Calculated properties

CsRe(CN)₃ (space group #225) was studied in r²SCAN, where its partial DOS of Re 5d states at EF per eV and Re atom equals 1.01, its partial DOS of C 2p states at EF per eV and C atom equals 0.12 and its partial DOS of N 2p states at EF per eV and N atom equals 0.044.
Within r²SCAN, RhIn₃ (space group #63) is found to have a partial DOS of Rh 4d states at EF per eV and Rh atom of 0.34, a partial DOS of In 5s states at EF per eV and In atom of 0.054 and a partial DOS of In 5p states at EF per eV and In atom of 0.24.
Within r²SCAN, Er2ReC2 (space group Pnma) is found to have a partial DOS of Er 5d states at EF per eV and Er atom of 0.41, a partial DOS of Re 5d states at EF per eV and Re atom of 0.44 and a partial DOS of C 2p states at EF per eV and C atom of 0.13.
VMoNi₆ (space group #25) was studied in r²SCAN, where its partial DOS of V 3d states at EF per eV and V atom equals 1.01, its partial DOS of Mo 4d states at EF per eV and Mo atom equals 0.99 and its partial DOS of Ni 3d states at EF per eV and Ni atom equals 0.55.
YPt₆Al (space group #123) was studied in r²SCAN, where its partial DOS of Y 4d states at EF per eV and Y atom equals 0.14, its partial DOS of Pt 5d states at EF per eV and Pt atom equals 0.79 and its partial DOS of Al 3p states at EF per eV and Al atom equals 0.11.
Within r²SCAN, VFePt₆ (space group #123) is found to have a partial DOS of V 3d states at EF per eV and V atom of 0.95, a partial DOS of Fe 3d states at EF per eV and Fe atom of 0.58 and a partial DOS of Pt 5d states at EF per eV and Pt atom of 0.64.
Within r²SCAN, Y₄ScMg (space group #123) is found to have a partial DOS of Y 4d states at EF per eV and Y atom of 0.91 and a partial DOS of Sc 3d states at EF per eV and Sc atom of 0.89.
Within r²SCAN, Mg₄Ga₅Al₂ (space group #10) is found to have a partial DOS of Ga 4s states at EF per eV and Ga atom of 0.097, a partial DOS of Ga 4p states at EF per eV and Ga atom of 0.41 and a partial DOS of Al 3p states at EF per eV and Al atom of 0.42.
Within r²SCAN, YAgZn₁₁ (space group #12) is found to have a partial DOS of Y 4d states at EF per eV and Y atom of 0.82, a partial DOS of Ag 4d states at EF per eV and Ag atom of 0.039 and a partial DOS of Zn 3d states at EF per eV and Zn atom of 0.006.
Ba5Pd3 (space group C2/m) was studied in r²SCAN, where its partial DOS of Ba 5d states at EF per eV and Ba atom equals 0.69 and its partial DOS of Pd 4d states at EF per eV and Pd atom equals 0.086.
In3Al (space group P4/mmm) was studied in r²SCAN, where its partial DOS of In 5s states at EF per eV and In atom equals 0.12, its partial DOS of In 5p states at EF per eV and In atom equals 0.28 and its partial DOS of Al 3p states at EF per eV and Al atom equals 0.26.
Within r²SCAN, RbCuTiSe₂S (space group #63) is found to have a partial DOS of Cu 3d states at EF per eV and Cu atom of 0.033, a partial DOS of Ti 3d states at EF per eV and Ti atom of 0.38, a partial DOS of Se 4p states at EF per eV and Se atom of 0.033 and a partial DOS of S 3p states at EF per eV and S atom of 0.035.
Within r²SCAN, Sc₄PTeSe₂ (space group #10) is found to have a partial DOS of Sc 3d states at EF per eV and Sc atom of 0.85, a partial DOS of P 3p states at EF per eV and P atom of 0.040, a partial DOS of Te 5s states at EF per eV and Te atom of 0.004, a partial DOS of Te 5p states at EF per eV and Te atom of 0.061 and a partial DOS of Se 4p states at EF per eV and Se atom of 0.065.
Sc4Sb2PSe (space group P2/m) was studied in r²SCAN, where its partial DOS of Sc 3d states at EF per eV and Sc atom equals 0.48, its partial DOS of Sb 5s states at EF per eV and Sb atom equals 0.002, its partial DOS of Sb 5p states at EF per eV and Sb atom equals 0.098, its partial DOS of P 3p states at EF per eV and P atom equals 0.052 and its partial DOS of Se 4p states at EF per eV and Se atom equals 0.043.
Within r²SCAN, Ca2Au6Sn (space group P-3m1) is found to have a partial DOS of Ca 3d states at EF per eV and Ca atom of 0.26, a partial DOS of Au 5d states at EF per eV and Au atom of 0.062, a partial DOS of Sn 5s states at EF per eV and Sn atom of 0.11 and a partial DOS of Sn 5p states at EF per eV and Sn atom of 0.43.
Within r2SCAN+rVV10, ZrTaSe4 (space group C2/m) is found to have a partial DOS of Zr 4d states at EF per eV and Zr atom of 0.52, a partial DOS of Ta 5d states at EF per eV and Ta atom of 0.97 and a partial DOS of Se 4p states at EF per eV and Se atom of 0.13.
Within r²SCAN, HfFe₃B₂ (space group #191) is found to have a partial DOS of Hf 5d states at EF per eV and Hf atom of 0.23, a partial DOS of Fe 3d states at EF per eV and Fe atom of 0.71 and a partial DOS of B 2p states at EF per eV and B atom of 0.12.
gamma-CuTi-type TiAg was studied in r²SCAN, where its partial DOS of Ti 3d states at EF per eV and Ti atom equals 0.37 and its partial DOS of Ag 4d states at EF per eV and Ag atom equals 0.026.
Within r²SCAN, Mg₂ZrPt₃ (space group #164) is found to have a partial DOS of Zr 4d states at EF per eV and Zr atom of 0.85 and a partial DOS of Pt 5d states at EF per eV and Pt atom of 0.30.
Within r²SCAN, Dy₃PbC (space group #221) is found to have a partial DOS of Dy 5d states at EF per eV and Dy atom of 0.62, a partial DOS of Pb 6s states at EF per eV and Pb atom of 0.015, a partial DOS of Pb 6p states at EF per eV and Pb atom of 0.038 and a partial DOS of C 2p states at EF per eV and C atom of 0.069.
SrMgNi₄ (space group #216) was studied in r²SCAN, where its partial DOS of Sr 4d states at EF per eV and Sr atom equals 0.42 and its partial DOS of Ni 3d states at EF per eV and Ni atom equals 0.79.
HfTi4Rh5 (space group P4/mmm) was studied in r²SCAN, where its partial DOS of Hf 5d states at EF per eV and Hf atom equals 0.98, its partial DOS of Ti 3d states at EF per eV and Ti atom equals 1.36 and its partial DOS of Rh 4d states at EF per eV and Rh atom equals 0.71.
YMn₆Al₆ (space group #44) was studied in r²SCAN, where its partial DOS of Y 4d states at EF per eV and Y atom equals 0.51, its partial DOS of Mn 3d states at EF per eV and Mn atom equals 0.62 and its partial DOS of Al 3p states at EF per eV and Al atom equals 0.23.
TaNbNiP (space group #11) was studied in r²SCAN, where its partial DOS of Ta 5d states at EF per eV and Ta atom equals 0.60, its partial DOS of Nb 4d states at EF per eV and Nb atom equals 0.61, its partial DOS of Ni 3d states at EF per eV and Ni atom equals 0.53 and its partial DOS of P 3p states at EF per eV and P atom equals 0.059.